Simulation summary

crystal; functional; remark; result
the reaction NH3* → NH2* + H* on Si-terminated C54-TiSi2(111); harmonic transition-state theory on r2SCAN+rVV10//rev-vdW-DF2; the same calculation in rev-vdW-DF2 missed its lab check on barriers; "200 °C forward rate constant, log10(k/s⁻¹) 3.9; 300 °C forward rate constant, log10(k/s⁻¹) 5.4; 400 °C forward rate constant, log10(k/s⁻¹) 6.4; log₁₀(k_−1/s⁻¹), reverse step, per site with θ = 1 for each reacting adsorbate, T = 300 °C 1.5; log10 of the reaction probability per gas-surface collision at 300 °C -4.5"
*C2H4 → *CH2CH + *H over Rh(211); harmonic transition-state theory on RPBE//rev-vdW-DF2; -; "200 °C forward rate constant, log10(k/s⁻¹) 8.8; 300 °C forward rate constant, log10(k/s⁻¹) 9.5; 400 °C forward rate constant, log10(k/s⁻¹) 10.0; log₁₀(k_−1/s⁻¹), reverse step, per site with θ = 1 for each reacting adsorbate, T = 300 °C 9.0; log10 of the reaction probability per gas-surface collision at 300 °C 0.0"
NH2NH* → NH2* + NH* on Ir(211); harmonic transition-state theory on RPBE//rev-vdW-DF2; -; "200 °C forward rate constant, log10(k/s⁻¹) 10.9; 300 °C forward rate constant, log10(k/s⁻¹) 11.5; 400 °C forward rate constant, log10(k/s⁻¹) 12.0; log₁₀(k_−1/s⁻¹), reverse step, per site with θ = 1 for each reacting adsorbate, T = 300 °C -7.1"
the reaction Ti(N(CH3)2)2Cl2* + Al* → Ti(N(CH3)2)2Cl* + AlCl* on Al-terminated γ-TiAl(110); harmonic transition-state theory on RPBE//rev-vdW-DF2; -; "log10 of the forward rate coefficient in s⁻¹ per surface site at 200 °C, for unit coverages of the reactants 8.2; log10 of the forward rate coefficient in s⁻¹ per surface site at 300 °C, for unit coverages of the reactants 9.0; log10 of the forward rate coefficient in s⁻¹ per surface site at 400 °C, for unit coverages of the reactants 9.6; log₁₀(k_−1/s⁻¹), reverse step, per site with θ = 1 for each reacting adsorbate, T = 300 °C -1.4"